Relaxed structures from a DFT study of Rh on Ga's site in GaP (F-43m)

They can include metastable forms and reference structures, such as a clean host or a free molecule. Learned potentials proposed many of the starting structures, and made any amorphous part.

A periodic cell (Ga127P128Rh, charge +1, net moment 1 μB), relaxed in HSE06:
256
Lattice="-10.9302 10.9302 10.9302 10.9302 -10.9302 10.9302 10.9302 10.9302 -10.9302" pbc="T T T"
P 12.292 9.562 -9.552
Ga 10.925 8.196 -8.183
Ga 8.194 10.927 -8.188
P 6.824 6.829 -6.822
P 12.296 6.832 -6.826
P 9.561 9.564 -6.824
P 6.83 12.297 -6.828
Ga 5.459 5.459 -5.458
Ga 10.929 5.465 -5.46
Ga 8.193 8.196 -5.459
Ga 5.463 10.929 -5.462
P 12.297 4.098 -4.098
P 4.094 6.828 -4.095
P 9.561 6.83 -4.096
P 6.827 9.564 -4.096
P 4.096 12.299 -4.097
Ga 10.93 2.732 -2.733
Ga 2.731 5.461 -2.73
Ga 8.193 5.461 -2.731
Ga 13.667 5.461 -2.734
Ga 5.461 8.196 -2.731
Ga 10.93 8.199 -2.733
Ga 2.73 10.93 -2.732
Ga 8.19 10.935 -2.733
Ga 5.453 13.677 -2.738
P 6.834 1.366 -1.364
P 12.294 1.365 -1.366
P 4.095 4.091 -1.364
P 9.563 4.098 -1.367
P 15.035 4.09 -1.368
P 1.368 6.829 -1.364
P 6.827 6.828 -1.367
P 12.299 6.83 -1.369
P 4.097 9.564 -1.366
P 9.559 9.566 -1.369
P 6.82 12.307 -1.367
P 4.076 15.058 -1.372
Ga 5.474 0.005 0.006
Ga 10.93 0.005 0.007
Ga 16.385 -0.003 0.003
Ga 2.731 2.722 -0.001
Ga 8.2 2.736 0.004
Ga 13.662 2.729 -0.003
Ga 0.002 5.461 -0.002
Ga 5.465 5.462 0.003
Ga 10.93 5.465 -0.005
Ga 2.737 8.197 0.004
Ga 8.194 8.198 -0.005
Ga 0 10.93 -0.002
Ga 5.459 10.935 -0.003
Ga 10.928 10.93 -0.005
Ga 2.725 13.674 -0.007
Ga 0.007 21.838 0
P 1.36 15.058 1.343
P 4.074 17.766 1.342
P 6.834 -1.365 1.369
P 12.293 -1.366 1.37
P 17.735 -1.359 1.393
P 20.489 1.348 1.357
P 4.101 1.365 1.369
P 9.565 1.377 1.377
P 15.025 1.366 1.367
P 1.368 4.091 1.363
P 6.835 4.103 1.373
P 12.296 4.098 1.361
P 17.765 4.093 1.363
P -1.363 6.828 1.362
P 4.108 6.83 1.375
P 9.563 6.832 1.361
P 1.367 9.564 1.364
P 6.829 9.565 1.363
P -1.365 12.299 1.364
P 4.093 12.306 1.361
P 9.561 12.296 1.363
P 6.825 15.033 1.363
P -1.38 17.762 1.386
Ga 10.928 -2.734 2.736
Ga 2.739 0.005 2.741
Ga 8.2 0.005 2.739
Ga 13.659 -0.001 2.734
Ga 0.005 2.722 2.727
Ga 5.468 2.736 2.736
Ga 10.935 2.747 2.744
Ga 16.398 2.728 2.729
Ga -2.726 5.459 2.727
Ga 2.735 5.462 2.733
Ga 8.204 5.472 2.735
Ga 13.674 5.455 2.716
Ga 0.001 8.196 2.729
Ga 5.475 8.204 2.743
Ga 10.934 8.196 2.718
Ga -2.73 10.929 2.731
Ga 2.729 10.935 2.727
Ga 8.191 10.935 2.724
Ga -0.006 13.677 2.721
Ga 5.461 13.666 2.729
Ga -2.744 16.386 2.749
Ga 2.726 16.403 2.73
Ga 16.376 -2.74 2.751
P 12.293 -4.102 4.103
P 4.101 -1.365 4.102
P 9.563 -1.366 4.101
P 15.018 -1.365 4.109
P 1.368 1.366 4.102
P 6.837 1.376 4.105
P 12.294 1.368 4.101
P -1.365 4.09 4.092
P 4.105 4.103 4.102
P 9.57 4.128 4.122
P 15.033 4.097 4.095
P -4.09 6.829 4.092
P 1.366 6.828 4.095
P 6.855 6.835 4.123
P 12.309 6.832 4.079
P -1.363 9.564 4.095
P 4.095 9.565 4.096
P 9.568 9.562 4.087
P -4.096 12.297 4.098
P 1.365 12.307 4.088
P 6.828 12.295 4.096
P -1.367 15.028 4.104
P 4.095 15.033 4.092
Ga 2.736 -2.732 5.47
Ga 8.193 -2.733 5.461
Ga 13.656 -2.736 5.472
Ga 0.002 0 5.47
Ga 5.471 0.005 5.468
Ga 10.929 -0.001 5.467
Ga -2.729 2.729 5.465
Ga 2.736 2.736 5.468
Ga 8.205 2.743 5.472
Ga 13.669 2.73 5.459
Ga -5.449 5.455 5.454
Ga 0.001 5.461 5.46
Ga 5.467 5.472 5.472
Ga 10.965 5.494 5.478
Ga -2.726 8.196 5.461
Ga 2.727 8.198 5.462
Ga 8.214 8.233 5.482
Ga -5.456 10.927 5.462
Ga -0.001 10.935 5.458
Ga 5.456 10.935 5.459
Ga 10.923 10.908 5.465
Ga -2.733 13.659 5.469
Ga 2.729 13.666 5.461
Ga 8.198 13.652 5.466
Ga 5.465 16.393 5.462
P 4.102 -4.102 6.832
P 9.561 -4.101 6.829
P 1.371 -1.364 6.834
P 6.833 -1.366 6.831
P 12.293 -1.366 6.834
P -1.367 1.365 6.833
P 4.109 1.377 6.833
P 9.565 1.369 6.832
P -4.094 4.098 6.831
P 1.365 4.098 6.831
P 6.854 4.128 6.837
P 12.298 4.099 6.829
P -6.812 6.832 6.818
P -1.364 6.829 6.829
P 4.093 6.832 6.831
P 12.32 9.472 6.808
P -4.091 9.564 6.829
P 1.364 9.566 6.827
P 6.819 9.562 6.835
P -1.365 12.296 6.831
P 4.095 12.296 6.829
P 9.57 12.275 6.838
P -4.106 15.02 6.833
P 6.834 15.022 6.829
P 9.65 6.912 6.918
Ga 8.199 -5.469 8.195
Ga 5.468 -2.734 8.196
Ga 10.93 -2.735 8.198
Ga 2.739 0.005 8.198
Ga 8.199 -0.001 8.197
Ga 0 2.732 8.198
Ga 5.476 2.747 8.203
Ga 10.93 2.732 8.198
Ga -2.728 5.465 8.197
Ga 2.727 5.465 8.198
Ga 8.21 5.494 8.233
Ga 13.65 5.494 8.163
Ga -5.451 8.196 8.193
Ga 0 8.199 8.198
Ga 5.45 8.196 8.202
Rh 10.93 8.292 8.198
Ga -8.198 10.908 8.205
Ga -2.728 10.93 8.2
Ga 2.727 10.93 8.196
Ga 8.197 10.908 8.19
Ga -5.471 13.653 8.203
Ga 5.47 13.652 8.192
P 12.21 6.912 9.478
P 9.566 -6.838 9.562
P 6.835 -4.102 9.56
P 4.102 -1.366 9.561
P 9.566 -1.366 9.561
P 1.366 1.365 9.562
P 6.834 1.369 9.562
P 12.295 1.369 9.563
P -1.366 4.098 9.565
P 4.093 4.098 9.564
P 9.562 4.099 9.566
P -4.093 6.832 9.564
P 1.363 6.829 9.567
P 6.811 6.832 9.577
P 9.54 9.471 9.588
P -6.82 9.562 9.56
P -1.364 9.566 9.569
P 4.091 9.564 9.566
P 6.84 12.279 9.569
Ga 8.2 -8.202 10.927
Ga 5.471 -5.471 10.923
Ga 2.736 -2.734 10.924
Ga 8.204 -2.736 10.924
Ga 5.466 -0.001 10.927
Ga -2.737 2.736 10.928
Ga 2.729 2.729 10.93
Ga 8.191 2.73 10.937
Ga -5.468 5.472 10.924
Ga -0.002 5.461 10.935
Ga 5.448 5.455 10.941
Ga 10.895 5.494 10.917
Ga -8.215 8.233 10.913
Ga -2.728 8.198 10.934
Ga 2.726 8.196 10.934
Ga 8.141 8.171 10.986
P 4.105 -4.101 12.288
P 1.368 -1.366 12.289
P 6.841 -1.365 12.286
P 4.1 1.366 12.293
P 1.364 4.09 12.303
P 6.827 4.097 12.301
P -1.366 6.828 12.3
P 4.089 6.829 12.303
Ga 5.483 -2.74 13.644
Ga 2.735 -0.003 13.653
Ga -0.006 2.722 13.669
Ga 5.461 2.728 13.666
Ga -2.736 5.462 13.663
Ga 2.725 5.459 13.669
Ga -5.476 8.204 13.652
P 4.125 -1.359 15.003
P 1.371 1.349 15.038
P -1.369 4.091 15.032
P 4.095 4.093 15.032
P -4.108 6.83 15.02
Ga 2.788 -2.759 16.34
Ga 2.729 2.728 16.398
Ga -0.003 5.461 16.397
P 4.089 1.349 17.756
P 1.364 4.093 17.764
Ga 0 2.726 19.128
P 1.359 1.344 20.488

A periodic cell (Ga127P128Rh, net moment 2 μB), relaxed in r2SCAN:
256
Lattice="-10.9039 10.9039 10.9039 10.9039 -10.9039 10.9039 10.9039 10.9039 -10.9039" pbc="T T T"
P 12.156 9.611 -9.603
Ga 10.879 8.194 -8.192
Ga 8.183 10.907 -8.169
P 6.815 6.814 -6.813
P 12.259 6.829 -6.828
P 9.533 9.54 -6.803
P 6.812 12.268 -6.806
Ga 5.452 5.452 -5.452
Ga 10.901 5.458 -5.457
Ga 13.623 8.182 -5.458
Ga 8.174 8.174 -5.444
Ga 5.45 10.902 -5.447
P 6.816 4.089 -4.089
P 12.268 4.093 -4.092
P 4.09 6.817 -4.09
P 9.541 6.814 -4.086
P 6.813 9.541 -4.084
P 4.087 12.267 -4.086
Ga 5.451 2.728 -2.728
Ga 10.904 2.727 -2.727
Ga 16.371 2.718 -2.718
Ga 2.728 5.455 -2.727
Ga 8.178 5.45 -2.724
Ga 13.634 5.45 -2.727
Ga 5.451 8.178 -2.723
Ga 10.906 8.176 -2.724
Ga 2.724 10.903 -2.724
Ga 8.178 10.904 -2.723
Ga 5.451 13.63 -2.723
P 6.81 1.363 -1.363
P 12.269 1.364 -1.364
P 17.741 1.352 -1.354
P 4.095 4.098 -1.367
P 9.541 4.087 -1.362
P 15 4.084 -1.364
P 1.362 6.816 -1.363
P 6.817 6.817 -1.362
P 12.27 6.811 -1.362
P 4.088 9.541 -1.361
P 9.542 9.541 -1.362
P 1.362 12.266 -1.362
P 6.813 12.268 -1.36
P 4.086 14.993 -1.362
P 1.366 1.34 -1.34
Ga 5.442 0.002 -0.002
Ga 10.904 0 0
Ga 16.366 -0.004 0.005
Ga 2.72 2.733 -0.012
Ga 8.175 2.724 0
Ga 13.634 2.724 0
Ga 10.905 5.449 0.001
Ga 0.003 5.452 0.004
Ga 5.454 5.456 0.001
Ga 2.725 8.178 0.001
Ga 8.179 8.179 0.001
Ga -0.001 10.903 0
Ga 5.451 10.904 0.002
Ga 2.724 13.629 0.002
Ga 5.433 16.372 -0.001
Ga 2.676 19.119 -0.02
P 6.808 -1.36 1.361
P 12.268 -1.363 1.363
P 17.731 -1.364 1.365
P -1.3 1.318 1.394
P 4.079 1.37 1.356
P 9.539 1.36 1.362
P 14.998 1.361 1.362
P 1.363 4.089 1.366
P 6.812 4.088 1.363
P 12.269 4.086 1.362
P -1.362 6.816 1.364
P 4.089 6.816 1.364
P 9.541 6.813 1.363
P 1.364 9.541 1.366
P 6.815 9.541 1.364
P -1.362 12.266 1.363
P 4.089 12.267 1.366
P 1.361 14.992 1.363
P 4.055 17.748 1.355
Ga 5.438 -2.719 2.72
Ga 10.903 -2.726 2.726
Ga 16.362 -2.724 2.724
Ga 2.68 0.02 2.694
Ga 8.174 -0.002 2.725
Ga 13.633 -0.001 2.725
Ga -0.001 2.741 2.742
Ga 5.445 2.725 2.724
Ga 10.904 2.721 2.722
Ga 16.36 2.723 2.728
Ga 8.177 5.449 2.725
Ga 13.632 5.449 2.725
Ga -2.723 5.453 2.729
Ga 2.724 5.453 2.726
Ga 0 8.178 2.728
Ga 5.452 8.178 2.727
Ga 10.904 8.176 2.725
Ga -2.724 10.903 2.725
Ga 2.73 10.904 2.731
Ga 8.178 10.904 2.727
Ga 0.001 13.628 2.728
Ga 5.45 13.633 2.728
Ga -2.729 16.35 2.729
Ga 2.719 16.363 2.722
P 6.804 -4.084 4.084
P 12.267 -4.09 4.09
P 4.058 -1.355 4.063
P 9.538 -1.364 4.088
P 14.995 -1.364 4.088
P 1.357 1.373 4.099
P 6.809 1.362 4.085
P 12.267 1.361 4.087
P -1.366 4.102 4.104
P 4.087 4.09 4.09
P 9.539 4.082 4.083
P 14.995 4.087 4.088
P -4.09 6.815 4.09
P 1.364 6.817 4.092
P 6.814 6.814 4.088
P 12.268 6.812 4.086
P -1.363 9.541 4.091
P 4.097 9.542 4.097
P 9.541 9.54 4.087
P -4.086 12.266 4.087
P 1.365 12.267 4.092
P 6.817 12.269 4.092
P -1.362 14.99 4.09
P 4.085 14.999 4.087
Ga 8.173 -2.727 5.45
Ga 5.435 0.002 5.438
Ga 8.175 2.722 5.449
Ga 10.905 5.442 5.443
Ga 8.18 8.175 5.45
Ga -5.45 10.903 5.448
Ga 5.452 -5.452 5.453
Ga 10.902 -5.453 5.453
Ga 13.631 -2.725 5.451
Ga -0.003 0.001 5.455
Ga 10.903 -0.002 5.451
Ga -2.728 2.729 5.457
Ga 2.726 2.73 5.458
Ga 13.631 2.723 5.45
Ga -5.453 5.452 5.453
Ga 0.001 5.46 5.462
Ga 5.451 5.451 5.452
Ga -2.727 8.179 5.454
Ga 2.728 8.179 5.455
Ga 0.001 10.904 5.455
Ga 5.464 10.905 5.463
Ga -2.726 13.629 5.453
Ga 2.73 13.631 5.454
P 6.818 -6.817 6.817
P 12.272 -6.815 6.815
P 4.086 -4.087 6.81
P 9.538 -4.091 6.815
P 1.361 -1.363 6.817
P 6.804 -1.363 6.805
P 12.266 -1.364 6.814
P -1.365 1.365 6.819
P 4.086 1.362 6.816
P 9.539 1.361 6.813
P -4.091 4.091 6.819
P 1.362 4.092 6.82
P 6.813 4.085 6.813
P 12.266 4.085 6.812
P -1.365 6.82 6.822
P 4.091 6.816 6.816
P 9.537 6.8 6.801
P 14.99 6.814 6.814
P -4.092 9.541 6.816
P 1.365 9.542 6.818
P 6.834 9.538 6.83
P 12.267 9.539 6.813
P -1.363 12.266 6.817
P 4.096 12.268 6.82
Ga 10.919 -8.188 8.186
Ga 8.184 -5.459 8.182
Ga 5.451 -2.728 8.176
Ga 10.903 -2.727 8.177
Ga 2.725 -0.002 8.18
Ga 8.172 -0.001 8.172
Ga -0.002 2.728 8.181
Ga 5.451 2.724 8.178
Ga 10.903 2.724 8.176
Ga 8.176 5.448 8.175
Ga 13.629 5.448 8.175
Ga -2.73 5.455 8.182
Ga 2.727 5.454 8.181
Ga -5.459 8.181 8.179
Ga 0.001 8.181 8.182
Ga 5.456 8.176 8.181
Ga 10.9 8.163 8.161
Ga -2.729 10.904 8.179
Ga 2.73 10.904 8.18
Ga 8.217 10.891 8.204
P 9.553 -6.824 9.545
P 6.818 -4.092 9.539
P 4.09 -1.366 9.541
P 9.538 -1.363 9.538
P 1.362 1.362 9.542
P 6.814 1.361 9.54
P -1.366 4.092 9.544
P 4.087 4.086 9.541
P 9.54 4.086 9.539
P -4.095 6.82 9.543
P 1.364 6.817 9.544
P 6.811 6.807 9.539
P 12.259 6.808 9.531
P -6.826 9.549 9.534
P -1.365 9.542 9.543
P 4.094 9.542 9.543
P 9.598 9.512 9.579
Rh 10.873 -10.874 10.873
Ga 8.222 -8.21 10.915
Ga 5.467 -5.465 10.903
Ga 2.731 -2.732 10.904
Ga 8.178 -2.727 10.904
Ga -0.001 0 10.905
Ga 5.452 -0.002 10.904
Ga -2.733 2.732 10.906
Ga 2.724 2.725 10.905
Ga 8.178 2.724 10.903
Ga 5.45 5.448 10.905
Ga -0.001 5.454 10.906
Ga 10.901 5.45 10.903
Ga -2.73 8.18 10.906
Ga 2.729 8.179 10.905
Ga 8.182 8.171 10.899
P 6.838 -6.834 12.269
P 4.098 -4.099 12.265
P 1.365 -1.366 12.266
P 6.816 -1.364 12.267
P -1.366 1.367 12.267
P 4.088 1.361 12.267
P -4.102 4.1 12.267
P 1.362 4.09 12.267
P 6.814 4.085 12.267
P -1.366 6.816 12.268
P 4.091 6.816 12.267
P 9.533 6.806 12.267
Ga 5.453 -2.727 13.629
Ga 2.725 -0.001 13.629
Ga -0.001 2.727 13.63
Ga 5.451 2.724 13.629
Ga -2.731 5.455 13.631
Ga 2.727 5.454 13.629
P 4.089 -1.365 14.991
P 1.363 1.363 14.991
P -1.366 4.089 14.994
P 4.09 4.09 14.99
Ga 2.724 -2.726 16.354
Ga 0.003 -0.003 16.355
Ga -2.721 2.722 16.362
Ga 2.728 2.727 16.352
P -1.353 1.359 17.726
P 4.094 1.367 17.709
Ga 2.72 0.012 19.074

A periodic cell (Ga127P128Rh, net moment 2 μB), relaxed in HSE06:
256
Lattice="-10.9302 10.9302 10.9302 10.9302 -10.9302 10.9302 10.9302 10.9302 -10.9302" pbc="T T T"
P 12.176 9.64 -9.632
Ga 10.898 8.214 -8.213
Ga 8.202 10.931 -8.186
P 6.831 6.83 -6.829
P 12.287 6.849 -6.848
P 9.555 9.563 -6.816
P 6.829 12.298 -6.824
Ga 5.464 5.465 -5.465
Ga 10.927 5.473 -5.472
Ga 8.193 8.193 -5.456
Ga 13.655 8.203 -5.472
Ga 5.464 10.929 -5.461
P 6.832 4.099 -4.099
P 12.297 4.104 -4.104
P 4.099 6.834 -4.1
P 9.564 6.83 -4.095
P 6.829 9.564 -4.094
P 4.098 12.297 -4.096
Ga 5.463 2.735 -2.735
Ga 10.931 2.735 -2.735
Ga 16.411 2.725 -2.725
Ga 2.734 5.468 -2.734
Ga 8.198 5.463 -2.73
Ga 13.667 5.464 -2.734
Ga 5.463 8.198 -2.73
Ga 10.932 8.196 -2.73
Ga 2.731 10.929 -2.732
Ga 8.197 10.931 -2.729
Ga 5.464 13.663 -2.73
P 6.827 1.367 -1.367
P 12.298 1.368 -1.368
P 17.784 1.356 -1.357
P 4.104 4.108 -1.37
P 9.564 4.097 -1.365
P 15.037 4.094 -1.368
P 1.365 6.833 -1.367
P 6.833 6.833 -1.366
P 12.299 6.828 -1.365
P 4.097 9.565 -1.364
P 9.565 9.564 -1.365
P 1.365 12.296 -1.366
P 6.83 12.298 -1.363
P 4.096 15.029 -1.365
P 1.374 1.345 -1.345
Ga 5.456 0.002 -0.002
Ga 10.931 0.001 -0.001
Ga 16.406 -0.004 0.004
Ga 2.729 2.741 -0.011
Ga 8.195 2.731 0
Ga 13.667 2.731 -0.001
Ga 0.003 5.465 0.003
Ga 5.467 5.469 0.001
Ga 10.931 5.463 0.001
Ga 2.731 8.198 0.001
Ga 8.199 8.198 0.002
Ga -0.001 10.929 -0.001
Ga 5.464 10.93 0.002
Ga 2.731 13.661 0.002
Ga 5.444 16.414 -0.001
Ga 2.68 19.168 -0.025
P 6.825 -1.364 1.364
P 12.297 -1.366 1.366
P 17.774 -1.368 1.368
P -1.3 1.32 1.403
P 4.09 1.374 1.359
P 9.562 1.364 1.365
P 15.034 1.365 1.365
P 1.367 4.1 1.369
P 6.829 4.098 1.366
P 12.299 4.096 1.365
P -1.366 6.832 1.366
P 4.099 6.834 1.368
P 9.564 6.829 1.366
P 1.367 9.565 1.369
P 6.832 9.565 1.367
P -1.365 12.295 1.366
P 4.099 12.297 1.369
P 1.364 15.028 1.366
P 4.061 17.794 1.356
Ga 5.449 -2.724 2.725
Ga 10.93 -2.732 2.732
Ga 16.401 -2.731 2.731
Ga 2.683 0.026 2.698
Ga 8.194 -0.001 2.731
Ga 13.666 0 2.731
Ga 5.459 2.732 2.731
Ga 10.931 2.729 2.729
Ga 16.4 2.73 2.733
Ga -2.73 5.466 2.735
Ga 2.732 5.467 2.733
Ga 8.197 5.463 2.732
Ga 13.665 5.462 2.731
Ga 0 8.198 2.734
Ga 5.465 8.199 2.734
Ga 10.93 8.196 2.732
Ga -2.731 10.929 2.732
Ga 2.736 10.93 2.738
Ga 8.197 10.932 2.733
Ga 0.001 13.661 2.734
Ga 5.463 13.666 2.735
Ga -2.737 16.388 2.737
Ga 2.724 16.404 2.728
Ga 0.002 2.749 2.751
P 6.819 -4.093 4.093
P 12.296 -4.099 4.099
P 4.063 -1.356 4.069
P 9.561 -1.367 4.098
P 15.031 -1.366 4.098
P 1.361 1.377 4.111
P 6.826 1.365 4.095
P 12.297 1.364 4.097
P -1.369 4.111 4.113
P 4.097 4.1 4.1
P 9.562 4.092 4.094
P 15.032 4.097 4.097
P -4.099 6.831 4.099
P 1.367 6.834 4.102
P 6.831 6.831 4.098
P 12.298 6.829 4.096
P -1.366 9.564 4.101
P 4.107 9.566 4.108
P 9.564 9.564 4.097
P -4.097 12.296 4.097
P 1.369 12.296 4.102
P 6.833 12.299 4.101
P -1.366 15.026 4.101
P 4.094 15.037 4.096
Ga 5.446 0.002 5.449
Ga 5.464 -5.465 5.465
Ga 10.929 -5.466 5.466
Ga 8.192 -2.733 5.462
Ga 13.663 -2.732 5.463
Ga -0.003 0.001 5.47
Ga 10.929 -0.001 5.463
Ga -2.734 2.735 5.47
Ga 2.734 2.737 5.472
Ga 8.194 2.729 5.463
Ga 13.664 2.73 5.463
Ga -5.465 5.465 5.465
Ga 0.001 5.473 5.474
Ga 5.465 5.465 5.465
Ga 10.932 5.456 5.457
Ga -2.734 8.198 5.467
Ga 2.735 8.199 5.468
Ga 8.2 8.195 5.463
Ga 0.001 10.93 5.468
Ga 5.479 10.931 5.477
Ga -2.733 13.661 5.467
Ga 2.736 13.665 5.466
P 6.834 -6.832 6.832
P 12.3 -6.832 6.832
P 4.095 -4.096 6.825
P 9.56 -4.1 6.831
P 1.365 -1.366 6.834
P 6.818 -1.366 6.82
P 12.296 -1.367 6.83
P -1.368 1.369 6.836
P 4.097 1.365 6.833
P 9.562 1.364 6.829
P -4.101 4.101 6.835
P 1.366 4.103 6.837
P 6.829 4.096 6.83
P 12.296 4.095 6.828
P -1.368 6.837 6.838
P 4.101 6.833 6.833
P 9.56 6.818 6.818
P 15.027 6.831 6.83
P -4.102 9.564 6.832
P 1.368 9.565 6.834
P 6.853 9.562 6.849
P -1.366 12.296 6.833
P 4.107 12.298 6.836
Ga 10.944 -8.208 8.206
Ga 8.203 -5.472 8.202
Ga 5.463 -2.735 8.195
Ga 10.929 -2.733 8.196
Ga 2.731 -0.001 8.2
Ga 8.191 -0.002 8.191
Ga -0.002 2.735 8.201
Ga 5.465 2.731 8.198
Ga 10.929 2.73 8.196
Ga -2.736 5.468 8.201
Ga 2.734 5.468 8.201
Ga 8.196 5.461 8.195
Ga 13.664 5.46 8.194
Ga -5.472 8.2 8.198
Ga 0.001 8.201 8.202
Ga 5.47 8.197 8.2
Ga 10.931 8.181 8.18
Ga -2.735 10.931 8.199
Ga 2.737 10.931 8.199
Ga 8.24 10.918 8.227
P 9.575 -6.839 9.568
P 6.834 -4.102 9.562
P 4.099 -1.369 9.564
P 9.56 -1.366 9.56
P 1.365 1.366 9.565
P 6.831 1.364 9.563
P -1.369 4.102 9.567
P 4.098 4.097 9.564
P 9.562 4.096 9.562
P -4.105 6.836 9.566
P 1.367 6.834 9.567
P 6.828 6.824 9.562
P 12.289 6.822 9.554
P 9.625 9.529 9.605
P -6.841 9.573 9.557
P -1.368 9.566 9.566
P 4.104 9.565 9.565
Rh 10.896 -10.897 10.896
Ga 8.243 -8.232 10.941
Ga 5.481 -5.479 10.93
Ga 2.737 -2.738 10.931
Ga 8.198 -2.733 10.929
Ga -0.001 0.001 10.932
Ga 5.465 -0.002 10.931
Ga -2.74 2.74 10.932
Ga 2.731 2.732 10.932
Ga 8.198 2.73 10.93
Ga -0.001 5.468 10.932
Ga 5.463 5.462 10.932
Ga 10.927 5.462 10.929
Ga -2.736 8.2 10.932
Ga 2.736 8.2 10.931
Ga 8.202 8.188 10.928
P 6.856 -6.852 12.298
P 4.109 -4.109 12.295
P 1.368 -1.369 12.296
P 6.832 -1.367 12.296
P -1.37 1.371 12.297
P 4.098 1.365 12.296
P -4.113 4.112 12.296
P 1.366 4.101 12.297
P 6.83 4.095 12.296
P -1.369 6.833 12.298
P 4.101 6.833 12.297
P 9.555 6.819 12.298
Ga 5.466 -2.734 13.662
Ga 2.732 -0.001 13.662
Ga -0.002 2.735 13.663
Ga 5.464 2.73 13.663
Ga -2.739 5.469 13.663
Ga 2.733 5.467 13.662
P 4.099 -1.368 15.027
P 1.365 1.367 15.027
P -1.37 4.1 15.03
P 4.099 4.1 15.027
Ga 2.732 -2.733 16.393
Ga 0.003 -0.003 16.394
Ga 5.467 -0.001 16.391
Ga -2.728 2.729 16.402
Ga 2.734 2.734 16.392
P 1.367 -1.368 17.759
P -1.356 1.362 17.768
P 4.104 1.37 17.752
Ga 2.729 0.011 19.119
